First-principles data

ScLa3O6(010) surface (Amm2), film thickness 18.7 Å by LDA (remark: doubtful: it includes the strain energy of another functional's geometry) → surface formation energy 1.73 J/m2
TiZrSe2Te2 (P2/m), 2D form, 2L by HSE06+D3(BJ) → density of states within about 0.2 eV of the Fermi energy 0.121 states/eV per atom
Pd2AuCu3 (P4/mmm), (110) surface, 8.6 Å film by r2SCAN+rVV10 → density of states within about 0.2 eV of the Fermi energy 0.275 states/eV per atom
Pt3NiS4 (Fmmm) by PBEsol+DMFT → maximum PM-phase persistent d-shell moment 0.232 μB, maximum equal-time d-shell moment 0.984 μB, quasi-particle mass in units of the bare band mass 1.243
cubic Laves phase Cr2Ti, Nb substitutional on Ti (Nb_Ti), substitution level 1/8 by r²SCAN → a-axis lattice constant 6.835 Å, average distance from the impurity site to the 16 nearest atoms 2.874 Å, relative variation of the volume per atom 0.504 %
ZnPt2RhO6 (Cmmm), Pd substitutional on Pt (Pd_Pt), substitution level 1/6 by vdW-DF-cx → density of states within about 0.4 eV of the Fermi energy 0.320 states/eV per atom, spin polarization near the Fermi level -9.55 %
NbAu4 (I4/m), (100) surface, 9.6 Å film by r²SCAN → avg. NN distance rNN 2.788 Å, slab thickness d between the centres of the outermost atoms 8.616 Å, minimum nearest-neighbour distance 2.762 Å
Pt6YB2 (P6/mmm), neutral B vacancy defect (v_B), 54-atom supercell, referenced to the pure elements by PET-OMat-S (machine-learned potential) → ΔEf 1.47 eV
NbCa2N3(001) surface (C2/c), film thickness 10.5 Å by PET-MAD-S 1.6 (machine-learned potential) → surface formation energy 1.56 J/m2
spinel VMg2O4, Ga substitutional on Mg (Ga_Mg), substitution level 1/8 by r²SCAN (remark: doubtful: it includes the strain energy of another functional's geometry) → energy of substitution 2.48 eV
AlPd6Mn (P4/mmm) by r²SCAN → a-axis lattice constant 3.897 Å, lattice parameter c 7.720 Å
ordered Sn0.0625Ge0.875Si0.0625 (P3m1) by LAK → calculated energy gap between occupied and unoccupied states 0.019 eV
Al2PdIr2FeTi2 (P-4m2), In substitutional on Ir (In_Ir) (8-fold site), substitution level 1/8 by SevenNet-0 (machine-learned potential) → energy of substitution 2.84 eV
A15 Nb3Ge (Pm-3n), Sc substitutional on Ge (Sc_Ge), dopant: Sc, 25% by GGA-PBEsol → density of states within about 0.4 eV of the Fermi energy 0.922 states/eV per atom
ordered Sn0.125Si0.875C (Pmm2) by PET-MAD-S 1.6 (machine-learned potential) → ΔEf -0.15 eV/atom
NbAlBa2O6 (P4/mmm), neutral Ba vacancy defect (v_Ba), 30-atom supercell by TASK → net spin magnetization integrated over the cell 1.999 μB, maximum local spin moment 0.345 μB
Ca4O3F2 (C2/m) by LDA (remark: doubtful) → directional harmonic mean hole mass ⟨1/mh*⟩⁻¹ 1.510 m0
GaY2Si2, slab cut parallel to the (100) plane, thickness ≈ 8 Å, indices referred to the ordered cell, La substituted for the outermost Y by HSE06 → vacuum work function 2.91 eV
Ir3Ti4 (P63/m) by optB88-vdW (remark: doubtful: it includes the strain energy of another functional's geometry) → ΔEf -0.76 eV/atom
FeHf5Sb2 (C2/c), Mo substitutional on Fe (Mo_Fe), substitution level 1/4 by LDA (remark: doubtful: it includes the strain energy of another functional's geometry) → energy of substitution 0.95 eV
SrRhGa3 (I4mm), (100) surface, 10.8 Å film by WC → vacuum work function 3.63 eV
YPt3As (I4mm) by LDA → density of states within about 0.2 eV of the Fermi energy 0.418 states/eV per atom
Ge5Si (P-62m) by HSE06 → calculated Eg^dir 0.587 eV
CoAl12 (Im-3), (001) surface, 11.1 Å film by HSE06 → vacuum work function 4.04 eV
Al6CoGe2(10-10) surface (P-62m), film thickness 23.0 Å by r²SCAN → density of states within about 0.2 eV of the Fermi energy 0.252 states/eV per atom
TiZr2S4Se2 (Cm) by r2SCAN+D3(BJ) → directional harmonic mean hole mass ⟨1/mh*⟩⁻¹ 0.304 m0, GH 26.13 GPa, E_VRH 63.71 GPa, ν_VRH 0.219
SnIn2SrO6 (R3), Ga substitutional on Sn (Ga_Sn), substitution level 1/4 by r²SCAN → calculated max. energy gap near EF 1.979 eV, calculated energy gap between occupied and unoccupied states 0.073 eV
Pt2NiCu5 (R3m), (11-20) surface, 5.3 Å film by EAM (force field) → surface formation energy 2.17 J/m2
Be2Cl3I (Cm), neutral Cl vacancy (site 1 of 3), 36-atom cell by r2SCAN+D3(BJ) → net spin magnetization integrated over the cell 1 μB, maximum local spin moment 0.150 μB
CuBSSe (I212121), Br substitutional on S (Br_S), substitution level 1/8 by r2SCAN+rVV10 → calculated max. energy gap near EF 0.932 eV, calculated energy gap between occupied and unoccupied states 0.000 eV
KH8N3 (C2221), neutral K vacancy defect (v_K), 48-atom supercell by r²SCAN → maximum host-atom displacement 0.598 Å
Cu7Ag3(110) surface (P4mm), film thickness 5.8 Å by r2SCAN+SOC (remark: doubtful) → density of states within about 0.2 eV of the Fermi energy 0.268 states/eV per atom